| formula | space group | case | theory | remark | result |
|---|---|---|---|---|---|
| ScHfCo4 | F-43m | - | GGA-PBEsol | - | volume 13 Å^3/atom |
| Be2SnPbP4 | I-4 | - | HSE | - | theoretical bandgap energy 0.8 eV |
| GeSi6C | P3m1 | - | optB86b-vdW | - | formation enthalpy 0.3 eV per atom |
| Mg2HgZn3S6 | P3m1 | - | HSEsol | - | volume 21 Å^3/atom |
| Ti2PtPd | Cmmm | - | GGA-PBEsol | - | electron-phonon resistivity at 300 K 18 μΩ cm |
| InB3As4 | R3m | pressure: 10 GPa | r²SCAN | - | near-Fermi-level density of states (DOS, window half-width ≈ 0.2 eV) 0.179 states/eV per atom |
| Pb4STe3 | C2/m | +1.5% uniaxial strain along [010], other dimensions held | GGA-PBEsol | - | lowest Γ-point phonon frequency excluding acoustic modes (imaginary reported as negative) 14.87 1/cm |
| ordered Mg0.75Cd0.25O | C2/m | - | DFT-LDA | - | reciprocal of the direction-averaged inverse hole effective mass 1.209 m₀ |
| Cd4SSe2Te | Cm | - | HSE | - | formation enthalpy -0.7 eV per atom |
| GaAl7N4As4 | R3m | - | PET-OMAD-S (machine-learned potential) | - | C44 14.21 GPa; ν_VRH 0.385; calculated Vickers hardness (empirical relation) 3.763 GPa; polycrystalline P-wave velocity 5.774 km/s; transverse sound velocity v_t of the polycrystalline aggregate 2.494 km/s; θ_D from the mean sound velocity 333.5 K |
| Ca4Au4BiSb3 | P-43m | - | GGA-PBEsol | - | volume 25 Å^3/atom |
| Ir8PdPt | P4/m | - | r²SCAN | without LO-TO splitting | maximum zone-center phonon frequency (no LO-TO splitting) 207 1/cm |
| ordered Eu5Mg0.5Cd0.5 | I4/mmm | - | v2-sregTM | - | magnetic moment 6.3 Bohr magnetons per atom |
| CdZn4SSe4 | I-4m2 | - | DFT-LDA | doubtful: it includes the strain energy of another functional's geometry | formation enthalpy -0.6 eV per atom |
| Li3SbS4 | I-42m | - | r²SCAN | - | static dielectric constant κ 7 |
| MgSnP2 | I-42d | +3.6% uniaxial strain along [110] | SevenNet-l3i5 (machine-learned potential) | - | E_strained − E_unstrained 7.013 meV per atom; uniaxial normal stress (compression negative) 2.444 GPa |